[B3LYP-D4/C-PCM with 12 explicit outer waters] aqueous [Ta(C2H3O2)(OH)5]⁻, octahedral, singlet, ligand bound by 1 carboxyl O; ligand, in any protonation state: acetate: mean bond length from Ta to the ligand's carboxyl O = 2.153 Å, mean bond length from Ta to hydroxide = 1.980 Å, number of hydrogen bonds donated to the outer waters = 4, number of hydrogen bonds accepted from the outer waters = 8
[B3LYP-D4/C-PCM with 12 explicit outer waters] aqueous [TaO(C2HO4)(C2O4)(H2O)2] complex, pentagonal bipyramidal, singlet, ligand bound by 4 carboxyl O, protonated at carboxyl O; ligand, in any protonation state: oxalate: mean bond length from Ta to the ligand's carboxyl O = 2.126 Å, mean bond length from Ta to oxo = 1.767 Å, mean bond length from Ta to water = 2.216 Å, number of hydrogen bonds donated to the outer waters = 5, number of hydrogen bonds accepted from the outer waters = 6